Simulation summary

| Formula | System | Theory | Remark | Result |
|---|---|---|---|---|
| melt-quenched amorphous InGaZnO4 (quench rate 270 K/ps) | O atom (neighbours Ga at 1.87 Å (which has 5 O), Zn at 1.90 Å (4 O), In at 2.05 Å (6 O)), defect-free, quenched sample 5, rearranged to a lower form, 1 eV broadening, energy scale calibrated to ZnO's measured peak | LAK with a full core hole on r2SCAN geometries | such values missed their lab check; a learned potential made the glass | onset of the O K-edge absorption (where the cross-section reaches 0.25 Mb) 532.45 eV; centroid of the O K-edge absorption (over 528 to 548 eV) 538.62 eV; peak energy of the O K-edge absorption (1st of 3 peaks) 534.4 eV; peak energy of the O K-edge absorption (2nd of 3 peaks) 538.2 eV; peak energy of the O K-edge absorption (3rd of 3 peaks) 541.5 eV |
| amorphous In-Zn oxide (In:Zn = 1:2) | O atom (neighbours Zn at 1.90 Å (which has 4 O), Zn at 1.98 Å (4 O), Zn at 2.22 Å (4 O), In at 2.32 Å (6 O)), defect-free, quenched sample 7, 1 eV broadening, energy scale calibrated to ZnO's measured peak | LAK with a full core hole on r2SCAN geometries | such values missed their lab check; a learned potential made the glass | onset of the O K-edge absorption (where the cross-section reaches 0.25 Mb) 531.51 eV; centroid of the O K-edge absorption (over 528 to 548 eV) 538.23 eV; peak energy of the O K-edge absorption (1st of 2 peaks) 533.4 eV; peak energy of the O K-edge absorption (2nd of 2 peaks) 544.2 eV |
| amorphous GaZnO_x (Ga/Zn = 1/5) | mean spectrum of 8 random O atoms, defect-free, quenched sample 5, 1 eV broadening, energy scale calibrated to ZnO's measured peak | LAK with a full core hole on r2SCAN geometries | such values missed their lab check; a learned potential made the glass | onset of the O K-edge absorption (where the cross-section reaches 0.25 Mb) 532.15 eV; centroid of the O K-edge absorption (over 528 to 548 eV) 538.59 eV; peak energy of the O K-edge absorption (1st of 2 peaks) 535.3 eV; peak energy of the O K-edge absorption (2nd of 2 peaks) 537.4 eV |
| amorphous GaZnO_x (Ga/Zn = 1/1) | O atom (neighbours Ga at 1.85 Å (which has 4 O), Zn at 1.92 Å (4 O), Zn at 2.02 Å (4 O)), defect-free, quenched sample 5, 1 eV broadening, energy scale calibrated to ZnO's measured peak | r2SCAN with half a core hole | such values missed their lab check; a learned potential made the glass | onset of the O K-edge absorption (where the cross-section reaches 0.25 Mb) 532.27 eV; centroid of the O K-edge absorption (over 528 to 548 eV) 539.06 eV; peak energy of the O K-edge absorption (1st of 3 peaks) 534.4 eV; peak energy of the O K-edge absorption (2nd of 3 peaks) 538.2 eV; peak energy of the O K-edge absorption (3rd of 3 peaks) 545.0 eV |
| amorphous GaZnO_x (Ga/Zn = 2/1) | O atom (neighbours Ga at 1.78 Å (which has 4 O), Ga at 1.79 Å (4 O)), defect-free, quenched sample 4, 1 eV broadening, energy scale calibrated to ZnO's measured peak | r2SCAN with a full core hole | such values missed their lab check; a learned potential made the glass | onset of the O K-edge absorption (where the cross-section reaches 0.25 Mb) 531.70 eV; centroid of the O K-edge absorption (over 528 to 548 eV) 538.57 eV; peak energy of the O K-edge absorption (1st of 4 peaks) 534.2 eV; peak energy of the O K-edge absorption (2nd of 4 peaks) 537.0 eV; peak energy of the O K-edge absorption (3rd of 4 peaks) 541.2 eV; peak energy of the O K-edge absorption (4th of 4 peaks) 545.0 eV |
| Ga2O3 (amorphous) | O atom (of a hydroxyl; neighbours Ga at 1.88 Å (which has 4 O), Ga at 1.96 Å (5 O); H at 0.982 Å; 0.98 Å from the defect) at interstitial H (charge +1; as a hydroxyl; nearest metals Ga at 2.5 Å, Ga at 2.5 Å, Ga at 2.7 Å, Ga at 2.9 Å and Ga at 3.1 Å), 1 eV broadening, energy scale calibrated to ZnO's measured peak | LAK with a full core hole on r2SCAN geometries | such values missed their lab check; a learned potential made the glass | onset of the O K-edge absorption (where the cross-section reaches 0.25 Mb) 534.21 eV; centroid of the O K-edge absorption (over 528 to 548 eV) 540.05 eV; peak energy of the O K-edge absorption (1st of 4 peaks) 535.6 eV; peak energy of the O K-edge absorption (2nd of 4 peaks) 537.1 eV; peak energy of the O K-edge absorption (3rd of 4 peaks) 544.2 eV; peak energy of the O K-edge absorption (4th of 4 peaks) 547.2 eV |
| amorphous Ga-Zn oxide (Ga:Zn = 1:2) | O atom (neighbours Ga at 1.91 Å (which has 4 O), Zn at 1.97 Å (4 O), Zn at 2.09 Å (4 O), Zn at 2.21 Å (4 O)), defect-free, quenched sample 5, 1 eV broadening, energy scale calibrated to ZnO's measured peak | r2SCAN with a full core hole | such values missed their lab check; a learned potential made the glass | onset of the O K-edge absorption (where the cross-section reaches 0.25 Mb) 532.33 eV; centroid of the O K-edge absorption (over 528 to 548 eV) 538.27 eV; peak energy of the O K-edge absorption (1st of 3 peaks) 534.6 eV; peak energy of the O K-edge absorption (2nd of 3 peaks) 537.3 eV; peak energy of the O K-edge absorption (3rd of 3 peaks) 541.8 eV |
| amorphous InGaO_x (In/Ga = 1/1) | O atom (neighbours Ga at 1.88 Å (which has 4 O), Ga at 1.98 Å (5 O), In at 2.20 Å (5 O), In at 2.61 Å (5 O); 2.25 Å from the defect) at an O vacancy (charge 0; the missing O was bonded to 3 In and 1 Ga; nearest metals In at 1.7 Å, In at 2.0 Å, In at 2.4 Å, Ga at 2.4 Å and Ga at 3.4 Å), 1 eV broadening, energy scale calibrated to ZnO's measured peak | LAK with a full core hole on r2SCAN geometries | such values missed their lab check; a learned potential made the glass | onset of the O K-edge absorption (where the cross-section reaches 0.25 Mb) 531.46 eV; centroid of the O K-edge absorption (over 528 to 548 eV) 538.31 eV; peak energy of the O K-edge absorption (1st of 3 peaks) 535.0 eV; peak energy of the O K-edge absorption (2nd of 3 peaks) 538.3 eV; peak energy of the O K-edge absorption (3rd of 3 peaks) 544.1 eV |